DFT results

ZrFe6Ge6 (space group P6/mmm) by DFT-r2SCAN => lightness in the CIE L*a*b* color space 77, CIE a* 0.00, b* 4, CIELAB chroma C* 4